DFT results

DD-PBE0 on HSE06 geometries predicts that tantalum replacing aluminum in wurtzite AlN (charge -1, spin 3/2, about Cs symmetry, nucleus: Ta with 5 N at 2.08 to 2.79 Å, part of the defect and with the most spin) (remark: transition-metal guests' couplings missed their lab check; sensitive to the k-mesh; rough, as it's sensitive to the k-mesh; the orbital term is left out, and may be large; the isotropic part lacks core polarization) has an axial ¹⁸¹Ta hyperfine coupling b (A∥ = a + 2b) of 28.3 MHz.